Simulation summary

- rock-salt magnesia, Li substituting for Mg adjacent to interstitial H, charge 0, atom: Li with 1 H at 1.74 Å and 5 O at 1.85 to 2.31 Å, part of the defect: r2SCAN ΔSCF (remark: such values missed their lab check, which had only other elements) Li 1s core-level binding energy shift relative to substitutional Li on the Mg site in charge state -1 0.56 eV, initial-state Li 1s binding-energy shift with respect to the Li_Mg defect with charge -1 0.75 eV, final-state contribution to the Li 1s core-level shift relative to Li on the Mg site in charge state -1 -0.19 eV